Fe$_2$AlGe (#123), $\mathrm{Fe_{Al}}^{0}$, periodic cell with 32 atoms
functional: MS-B86bl
remark: doubtful
total magnetic moment per cell: 3.242 μB

AgNCO (#148), $\mathrm{Cr_{Ag}}$, substitution level 1/6
functional: r2SCAN
total magnetic moment per cell: 5 μB
largest on-site spin moment: 3.601 μB

In$_7$P$_4$As$_3$ (#8), $\mathrm{V_{In}}^{0}$ (site 1 of 7), periodic cell with 42 atoms
functional: LDA
remark: doubtful
total magnetic moment per cell: 0.137 μB
largest on-site spin moment: 0.014 μB

H$_6$NC$_2$OCl (#11), $\mathrm{As_{C}}$ (next to 3 H), substitution level 1/8
functional: r2SCAN+D3(BJ)
total magnetic moment per cell: 1 μB
largest on-site spin moment: 0.218 μB